crystal & space group & system & functional & result \\
\hline
Re4W2Ti & I4mm & - & DFT (r2SCAN) & mass density 18.05 g/cc; nearest-neighbor distance averaged over all atoms 2.668 angstrom; cell parameter a 3.105 angstrom; c lattice constant 22.13 angstrom; mean Ti-site bond distance (CN = 8) 2.715 angstrom \\
NbTaS4 & P-3m1 & biaxially strained by -2% in the (0001) plane & r2SCAN+D3(BJ) & mean density of states in a window of roughly ±0.4 eV centred on EF 0.625 states/eV per atom; E_strain 13.35 meV/atom; mean biaxial stress (tension positive) -5.857 GPa \\